Ba<sub>2</sub>CuZrN<sub>3</sub> in C2/m | r2SCAN | energy of formation -0.8 eV/atom
NaFeO<sub>3</sub> in R-3c | r2SCAN | energy of formation -1.3 eV/atom